crystal; space group; case; functional; remark; result
amorphous 2:3:1 indium-gallium-zinc oxide; -; "Ga atom (neighbours O at 1.87, 1.87, 1.97 and 2.01 Å; H at 1.69 Å; nearest metal Ga at 3.19 Å; 1.69 Å from the defect) at an O vacancy with one H 4.2 Å away (charge -1; as H on metal; the missing O was bonded to 2 In and 2 Ga; the metals nearest to the vacant site are In at 1.6 Å, Zn at 1.8 Å, Ga at 1.9 Å, Ga at 3.1 Å and Ga at 3.6 Å)"; LAK ΔSCF on r2SCAN geometries; "not checked against measurements; a learned potential made the glass; it may ionize in a larger cell; metals trap two of the electrons, and in HSE06 such forms are almost never as stable as charge +1; without the cell's charged background, about 0.2 eV higher per unit of positive charge"; core-level Ga 2p binding-energy shift (relative to its element's mean in the defect-free film) -0.75 eV
zinc blende gallium monoarsenide; #216; magnesium-vacancy pair (Mg_Ga–Vac_As), charge -2, atom: Ga with 3 As at 2.51 to 2.63 Å and 1 Mg at 2.89 Å, 2.0 Å from the defect; r2SCAN ΔSCF; "such values missed their lab check, which had only other elements; one k-point can split like atoms by about 0.3 eV"; "core-level Ga 2p binding-energy shift (relative to the perfect crystal) -1.14 eV; initial-state part of the Ga 2p shift (relative to the perfect crystal) -1.09 eV; final-state (screening) part of the Ga 2p shift (relative to the perfect crystal) -0.05 eV"
amorphous In-Ga oxide (In:Ga = 3:1); -; "Ga atom (neighbours O at 1.82, 1.83, 1.88 and 1.94 Å; nearest metal In at 3.03 Å), defect-free, quenched sample 8"; LAK ΔSCF on r2SCAN geometries; "not checked against measurements; a learned potential made the glass"; core-level Ga 2p binding-energy shift (relative to its element's mean in the defect-free film) 0.17 eV
beta-Ga2O3; C2/m; Mg on Ga's site next to N on O's site, charge 0, on the O site with 3 Ga at 1.84 to 1.94 Å and the Ga site with 6 O at 1.94 to 2.07 Å, atom: Ga with 3 O at 1.84 to 1.88 Å and 1 N at 1.93 Å, 1.9 Å from the defect; PBEsol ΔSCF on r2SCAN geometries; such values missed their lab check, which had only other elements; "core-level Ga 2p binding-energy shift (relative to the same site in the perfect crystal) -0.02 eV; core-level Ga 2p binding-energy shift (relative to the mean over Ga's sites in the perfect crystal) 0.05 eV"
amorphous InGaZnO4 (cooled at 3 K/ps); -; random atom, defect-free; r2SCAN ΔSCF; "not checked against measurements; a learned potential made the glass"; "core-level Ga 2p binding-energy shift (relative to its element's mean in the defect-free film, mean over 16 sites) -0.07 eV; core-level Ga 2p binding-energy shift (relative to its element's mean in the defect-free film, lowest of 16 sites) -0.54 eV; core-level Ga 2p binding-energy shift (relative to its element's mean in the defect-free film, highest of 16 sites) 0.39 eV; scatter (1σ) of the core-level Ga 2p binding-energy shift (over 16 sites) 0.25 eV; core-level Ga 2p binding-energy shift (relative to its element's mean in the defect-free film, mean over the 13 sites where it's bonded to 4 O) -0.11 eV"
amorphous Ga-Zn oxide (Ga:Zn = 1:2); -; "Ga atom (neighbours O at 1.80, 1.84 and 1.85 Å; H at 1.68 Å; nearest metal Zn at 2.93 Å; 1.68 Å from the defect) at an O vacancy holding one H (charge +1; as H on metal; the missing O was bonded to 1 Ga and 2 Zn; nearest metals Ga at 1.8 Å, Zn at 1.9 Å, Zn at 2.6 Å, Zn at 3.4 Å and Ga at 3.4 Å)"; r2SCAN ΔSCF; "not checked against measurements; a learned potential made the glass; without the cell's charged background, about 0.2 eV higher per unit of positive charge"; core-level Ga 2p binding-energy shift (relative to its element's mean in the defect-free film) 0.10 eV
wurtzite gallium mononitride; #186; lead atom occupying a gallium lattice site (Pb_Ga), charge +1, atom: Ga with 4 N at 1.93 to 1.96 Å, 3.3 Å from the defect; HSE06 ΔSCF on r2SCAN geometries; such values missed their lab check, which had only other elements; core-level Ga 2p binding-energy shift (relative to the perfect crystal) 0.44 eV
amorphous 3:2:1 indium-gallium-zinc oxide; -; "Ga atom (neighbours O at 1.82, 1.82, 1.85 and 1.87 Å; nearest metal Ga at 3.15 Å), defect-free, quenched sample 6"; HSE06 ΔSCF on r2SCAN geometries; "not checked against measurements; a learned potential made the glass"; core-level Ga 2p binding-energy shift (relative to its element's mean in the defect-free film) -0.22 eV
amorphous gallium zinc oxide with an atomic Ga:Zn ratio of 1:1; -; "Ga atom (with a share of the trapped electrons; neighbours O at 1.85, 1.87 and 1.94 Å; nearest metal Ga at 2.59 Å; 3.73 Å from the defect) at interstitial H (charge -1; as a hydroxyl; nearest metals Zn at 2.2 Å, Zn at 2.4 Å, Ga at 2.5 Å, Ga at 3.0 Å and Ga at 3.0 Å)"; LAK ΔSCF on r2SCAN geometries; "not checked against measurements; a learned potential made the glass; metals trap two of the electrons; includes a lasting rearrangement of the glass; without the cell's charged background, about 0.2 eV higher per unit of positive charge"; core-level Ga 2p binding-energy shift (relative to its element's mean in the defect-free film) -0.31 eV
amorphous indium gallium oxide with an atomic In:Ga ratio of 1:5; -; "Ga atom (neighbours O at 1.90, 1.94, 1.95, 2.17 and 2.33 Å; H at 1.58 Å; nearest metal Ga at 2.96 Å; 1.58 Å from the defect) at an O vacancy holding one H (charge -1; as H on metal; the missing O was bonded to 4 Ga; nearest metals Ga at 1.4 Å, Ga at 1.8 Å, Ga at 2.3 Å, Ga at 2.5 Å and Ga at 3.3 Å)"; HSE06 ΔSCF on r2SCAN geometries; "not checked against measurements; a learned potential made the glass; it may ionize in a larger cell; metals trap two of the electrons, and in HSE06 such forms are almost never as stable as charge +1; without the cell's charged background, about 0.2 eV higher per unit of positive charge"; core-level Ga 2p binding-energy shift (relative to its element's mean in the defect-free film) -1.01 eV
amorphous gallium zinc oxide with an atomic Ga:Zn ratio of 5:1; -; "Ga atom (with a share of the trapped electrons; neighbours O at 1.84, 1.89 and 1.92 Å; nearest metal Ga at 2.45 Å; 1.56 Å from the defect) at an O vacancy (charge 0; the missing O was bonded to 2 Ga and 1 Zn; nearest metals Ga at 1.6 Å, Ga at 1.6 Å, Zn at 2.3 Å, Ga at 2.9 Å and Ga at 3.2 Å)"; r2SCAN ΔSCF; "not checked against measurements; a learned potential made the glass"; core-level Ga 2p binding-energy shift (relative to its element's mean in the defect-free film) -0.26 eV
amorphous indium gallium oxide with an atomic In:Ga ratio of 1:1; -; "Ga atom (with a share of the trapped electrons; neighbours O at 1.84, 1.94, 2.06 and 2.21 Å; nearest metal In at 2.69 Å; 1.7 Å from the defect) at an O vacancy holding one H (charge -1; as H on metal; the missing O was bonded to 3 In and 1 Ga; nearest metals Ga at 1.7 Å, In at 2.0 Å, In at 2.4 Å, In at 2.7 Å and In at 2.9 Å)"; HSE06 ΔSCF on r2SCAN geometries; "not checked against measurements; a learned potential made the glass; the structure isn't a minimum in HSE06; it may ionize in a larger cell; metals trap two of the electrons, and in HSE06 such forms are almost never as stable as charge +1; without the cell's charged background, about 0.2 eV higher per unit of positive charge"; core-level Ga 2p binding-energy shift (relative to its element's mean in the defect-free film) -1.09 eV
amorphous 5:1:3 indium-gallium-zinc oxide; -; "Ga atom (neighbours O at 1.82, 1.85, 1.85 and 2.00 Å; nearest metal Zn at 2.83 Å; 1.77 Å from the defect) at an O vacancy (charge +2; the missing O was bonded to 1 In, 1 Ga and 1 Zn; nearest metals Ga at 1.8 Å, Zn at 2.1 Å, In at 2.4 Å, Zn at 3.3 Å and In at 3.4 Å)"; r2SCAN ΔSCF; "not checked against measurements; a learned potential made the glass; without the cell's charged background, about 0.2 eV higher per unit of positive charge"; core-level Ga 2p binding-energy shift (relative to its element's mean in the defect-free film) 0.35 eV
amorphous 1:4:1 indium-gallium-zinc oxide; -; "Ga atom (with a share of the trapped electrons; neighbours O at 1.91, 1.93 and 1.97 Å; nearest metal Zn at 2.56 Å; 3.16 Å from the defect) at interstitial H (charge -1; as a hydroxyl; nearest metals Ga at 2.4 Å, Ga at 2.6 Å, Zn at 2.7 Å, Ga at 2.8 Å and In at 3.0 Å)"; r2SCAN ΔSCF; "not checked against measurements; a learned potential made the glass; it may ionize in a larger cell; metals trap two of the electrons, and in HSE06 such forms are almost never as stable as charge +1; without the cell's charged background, about 0.2 eV higher per unit of positive charge"; core-level Ga 2p binding-energy shift (relative to its element's mean in the defect-free film) -1.13 eV
amorphous In-Ga-Zn oxide (In:Ga:Zn = 1:3:6); -; "Ga atom (with a share of the trapped electrons; neighbours O at 1.87, 1.87 and 1.94 Å; nearest metal Zn at 2.53 Å; 1.7 Å from the defect) at an O vacancy holding one H (charge -1; as H on metal; the missing O was bonded to 1 Ga and 3 Zn; nearest metals Zn at 1.5 Å, Ga at 1.7 Å, Zn at 2.0 Å, Zn at 2.3 Å and Ga at 3.5 Å)"; r2SCAN ΔSCF; "not checked against measurements; a learned potential made the glass; metals trap two of the electrons, and in HSE06 such forms are almost never as stable as charge +1; without the cell's charged background, about 0.2 eV higher per unit of positive charge"; core-level Ga 2p binding-energy shift (relative to its element's mean in the defect-free film) -0.58 eV
amorphous indium gallium oxide with an atomic In:Ga ratio of 1:2; -; "Ga atom (with a share of the trapped electrons; neighbours O at 1.85, 1.92 and 2.00 Å; nearest metal Ga at 2.46 Å; 3.93 Å from the defect) at interstitial H (charge -1; as a hydroxyl; nearest metals In at 2.5 Å, In at 2.5 Å, Ga at 2.5 Å, Ga at 2.6 Å and In at 2.6 Å)"; HSE06 ΔSCF on r2SCAN geometries; "not checked against measurements; a learned potential made the glass; metals trap two of the electrons, and in HSE06 such forms are almost never as stable as charge +1; without the cell's charged background, about 0.2 eV higher per unit of positive charge"; core-level Ga 2p binding-energy shift (relative to its element's mean in the defect-free film) -0.61 eV
amorphous 1:2:1 indium-gallium-zinc oxide; -; "Ga atom (neighbours O at 1.86, 1.87 and 1.90 Å; H at 1.56 Å; nearest metal Ga at 2.99 Å; 1.56 Å from the defect) at interstitial H (charge -1; as H on metal; nearest metals Ga at 1.6 Å, Zn at 2.2 Å, Zn at 2.6 Å, Ga at 3.1 Å and Ga at 3.2 Å)"; HSE06 ΔSCF on r2SCAN geometries; "not checked against measurements; a learned potential made the glass; usually not the lowest form at this charge; includes a lasting rearrangement of the glass; without the cell's charged background, about 0.2 eV higher per unit of positive charge"; core-level Ga 2p binding-energy shift (relative to its element's mean in the defect-free film) -0.21 eV
commensurately strained Al₀.₂₅Ga₀.₇₅N on (0001) GaN; -; "Ga atom (bonded to 3 N at 1.86 to 1.87 Å; 2.4 Å from the defect's centre; 6.0 Å into the GaN from the interface at the Ga face (0001) of GaN) at an N vacancy (charge +3; 6.2 Å into the GaN from the interface at the N face (000-1) of GaN) in a stack"; PBEsol ΔSCF on HSE06 geometries; "atoms' shifts narrowly missed their lab check; one small model of the interface; the alloy is an ordered stand-in; a final state kept from drawing electrons into an empty level"; "core-level Ga 2p binding-energy shift (relative to the mean line inside the GaN without the defect) 1.70 eV; initial-state part of the Ga 2p shift (relative to the mean line inside the GaN without the defect) 1.94 eV; final-state (screening) part of the Ga 2p shift (relative to the mean line inside the GaN without the defect) -0.24 eV"
amorphous 10:1:1 indium-gallium-zinc oxide; -; "Ga atom (with a share of the trapped electrons; neighbours O at 1.86, 1.88 and 1.96 Å; nearest metal In at 2.78 Å; 1.81 Å from the defect) at an O vacancy (charge 0; the missing O was bonded to 2 In and 1 Ga; nearest metals In at 1.7 Å, Ga at 1.8 Å, In at 2.6 Å, Zn at 3.7 Å and Ga at 3.8 Å)"; HSE06 ΔSCF on r2SCAN geometries; "not checked against measurements; a learned potential made the glass"; core-level Ga 2p binding-energy shift (relative to its element's mean in the defect-free film) 0.16 eV
amorphous 3:1:1 indium-gallium-zinc oxide; -; "Ga atom (neighbours O at 1.83, 1.88 and 1.88 Å; H at 1.63 Å; nearest metal Ga at 3.14 Å; 1.63 Å from the defect) at an O vacancy holding two H (charge 0; as two H on metals; the missing O was bonded to 2 In and 1 Ga; nearest metals In at 1.8 Å, Ga at 2.0 Å, In at 2.9 Å, Zn at 3.1 Å and In at 3.3 Å)"; LAK ΔSCF on r2SCAN geometries; "not checked against measurements; a learned potential made the glass; includes a lasting rearrangement of the glass"; core-level Ga 2p binding-energy shift (relative to its element's mean in the defect-free film) 0.40 eV
zinc-blende GaP; F-43m; Si on P's site, charge -1, atom: Ga with 1 Si at 2.35 Å and 3 P at 2.37 Å, 2.3 Å from the defect; PBEsol ΔSCF on r2SCAN geometries; "such values missed their lab check, which had only other elements; one k-point can split like atoms by about 0.3 eV"; core-level Ga 2p binding-energy shift (relative to the perfect crystal) -0.69 eV
all-amorphous HfO₂-on-InGaZn₄O₇ stack; -; "Ga atom (bonded to 4 O at 1.83 to 1.88 Å; 3.4 Å from the defect's centre; 4.5 Å into the amorphous InGaZn4O7 from the interface) at N on O's site with added H (charge +6; 4.0 Å into the amorphous InGaZn4O7 from the interface) in a stack"; HSE06 ΔSCF; "atoms' shifts narrowly missed their lab check; one small model of the interface; includes a wider rearrangement of the stack; an unsure alignment; atoms move off their sites"; core-level Ga 2p binding-energy shift (relative to the same atom without the defect) 0.66 eV
amorphous gallium zinc oxide with an atomic Ga:Zn ratio of 2:1; -; nearest metal to an H on metal at an O vacancy holding two H (charge +2); r2SCAN ΔSCF; "not checked against measurements; a learned potential made the glass; without the cell's charged background, about 0.2 eV higher per unit of positive charge; most sites include a lasting rearrangement of the glass"; "core-level Ga 2p binding-energy shift (relative to its element's mean in the defect-free film, mean over 7 sites where that is Ga) 0.27 eV; core-level Ga 2p binding-energy shift (relative to its element's mean in the defect-free film, lowest of 7 sites where that is Ga) -0.08 eV; core-level Ga 2p binding-energy shift (relative to its element's mean in the defect-free film, highest of 7 sites where that is Ga) 0.73 eV; core-level Ga 2p binding-energy shift (relative to its element's mean in the defect-free film, mean over the 4 sites where it's bonded to 3 O and 1 H) 0.18 eV; core-level Ga 2p binding-energy shift (relative to its element's mean in the defect-free film, mean over the 3 sites where it's bonded to 4 O and 1 H) 0.40 eV"
slab of GaN with Si₃N₄-covered polar faces; -; "Ga atom (bonded to 4 N at 1.85 to 1.99 Å; 2.5 Å from the defect's centre; 1.6 Å into the GaN from the interface at the N face (000-1) of GaN) at a Si dangling bond (backed by three N) (charge +1; 0.6 Å into the amorphous Si3N4 from the interface at the N face (000-1) of GaN) in a stack"; r2SCAN ΔSCF on HSE06 geometries; "atoms' shifts narrowly missed their lab check; one small model of the interface"; core-level Ga 2p binding-energy shift (relative to the same atom without the defect) 0.89 eV
GaN(0001)–Al₂O₃ interface structure; -; "Ga atom (bonded to 1 O at 1.89 Å and 3 N at 1.94 to 1.96 Å; 2.6 Å from the defect's centre; 0.9 Å into the GaN from the interface at the Ga face (0001) of GaN) at interstitial H (charge -1; 2.7 Å into the GaN from the interface at the Ga face (0001) of GaN) in a stack"; PBEsol ΔSCF on HSE06 geometries; "atoms' shifts narrowly missed their lab check; one small model of the interface; the glass has partly ordered"; "core-level Ga 2p binding-energy shift (relative to the mean line inside the GaN without the defect) -0.15 eV; initial-state part of the Ga 2p shift (relative to the mean line inside the GaN without the defect) -0.38 eV; final-state (screening) part of the Ga 2p shift (relative to the mean line inside the GaN without the defect) 0.23 eV"
amorphous indium gallium oxide with an atomic In:Ga ratio of 2:1; -; "Ga atom (with a share of the trapped electrons; neighbours O at 1.90, 1.91 and 1.92 Å; nearest metal Ga at 2.55 Å; 1.57 Å from the defect) at an O vacancy (charge 0; the missing O was bonded to 2 In and 2 Ga; nearest metals Ga at 1.6 Å, Ga at 1.7 Å, In at 2.6 Å, In at 2.8 Å and Ga at 3.4 Å)"; r2SCAN ΔSCF; "not checked against measurements; a learned potential made the glass; includes a lasting rearrangement of the glass"; core-level Ga 2p binding-energy shift (relative to its element's mean in the defect-free film) 0.08 eV
amorphous 2:1:1 indium-gallium-zinc oxide; -; "Ga atom (neighbours O at 1.82, 1.84 and 1.90 Å; H at 1.60 Å; nearest metal Ga at 3.06 Å; 1.6 Å from the defect) at an O vacancy holding one H (charge -1; as H on metal; the missing O was bonded to 2 In and 1 Ga; nearest metals In at 2.0 Å, In at 2.1 Å, Ga at 2.1 Å, Zn at 2.7 Å and Zn at 3.2 Å)"; LAK ΔSCF on r2SCAN geometries; "not checked against measurements; a learned potential made the glass; it may ionize in a larger cell; metals trap two of the electrons, and in HSE06 such forms are almost never as stable as charge +1; without the cell's charged background, about 0.2 eV higher per unit of positive charge"; core-level Ga 2p binding-energy shift (relative to its element's mean in the defect-free film) -0.31 eV
4H-SiC; P63mc; Ga on Si's site next to a vacancy of C, 4H polytype, charge -1, on the C site with 4 Si at 1.89 Å and the Si site with 4 C at 1.89 to 1.90 Å, atom: Ga with 3 C at 1.99 to 2.08 Å, part of the defect; HSE06 ΔSCF on r2SCAN geometries; such values missed their lab check, which had only other elements; core-level Ga 2p binding-energy shift (relative to Ga on Si's site at charge -1) 0.25 eV
Si3N4 on the polar faces of Al0.25Ga0.75N; -; "Ga atom (bonded to 3 N at 1.89 Å; 4.4 Å from the defect's centre; 1.0 Å into the Al0.25Ga0.75N from the interface at the metal face (0001) of Al0.25Ga0.75N) at interstitial H (charge +1; 1.8 Å into the amorphous Si3N4 from the interface at the metal face (0001) of Al0.25Ga0.75N) in a stack"; PBEsol ΔSCF on HSE06 geometries; "atoms' shifts narrowly missed their lab check; one small model of the interface; includes a wider rearrangement of the stack; a bond of the stack has broken"; "core-level Ga 2p binding-energy shift (relative to the mean line inside the Al0.25Ga0.75N without the defect) 1.02 eV; initial-state part of the Ga 2p shift (relative to the mean line inside the Al0.25Ga0.75N without the defect) 1.08 eV; final-state (screening) part of the Ga 2p shift (relative to the mean line inside the Al0.25Ga0.75N without the defect) -0.06 eV"
all-amorphous Al₂O₃-on-InGa₃Zn₂O₈ stack; -; "Ga atom (bonded to 4 O at 1.81 to 1.89 Å; 2.4 Å from the defect's centre; 0.4 Å into the amorphous InGa3Zn2O8 from the interface) at an O vacancy (charge +2; 0.2 Å into the amorphous InGa3Zn2O8 from the interface) in a stack"; HSE06 ΔSCF; "atoms' shifts narrowly missed their lab check; one small model of the interface; includes a wider rearrangement of the stack"; core-level Ga 2p binding-energy shift (relative to the same atom without the defect) 0.50 eV
amorphous In-Ga-Zn oxide (In:Ga:Zn = 1:3:2); -; "Ga atom (neighbours O at 1.84, 1.88, 2.05 and 2.08 Å; H at 1.63 Å; nearest metal Zn at 2.89 Å; 1.63 Å from the defect) at an O vacancy holding two H (charge 0; as two H on metals; the missing O was bonded to 2 Ga and 2 Zn; nearest metals Zn at 1.9 Å, Ga at 2.0 Å, Ga at 2.1 Å, Zn at 2.4 Å and Zn at 3.4 Å)"; HSE06 ΔSCF on r2SCAN geometries; "not checked against measurements; a learned potential made the glass"; core-level Ga 2p binding-energy shift (relative to its element's mean in the defect-free film) -0.09 eV
amorphous 4:1:1 indium-gallium-zinc oxide; -; "Ga atom (with a share of the trapped electrons; neighbours O at 1.86, 1.91 and 1.96 Å; nearest metal In at 2.78 Å; 4.8 Å from the defect) at an O vacancy holding one H (charge -1; as H on metal; the missing O was bonded to 3 In; nearest metals In at 2.0 Å, In at 2.1 Å, In at 2.3 Å, In at 3.1 Å and In at 3.3 Å)"; r2SCAN ΔSCF; "not checked against measurements; a learned potential made the glass; metals trap two of the electrons, and in HSE06 such forms are almost never as stable as charge +1; includes a lasting rearrangement of the glass; without the cell's charged background, about 0.2 eV higher per unit of positive charge"; core-level Ga 2p binding-energy shift (relative to its element's mean in the defect-free film) -0.20 eV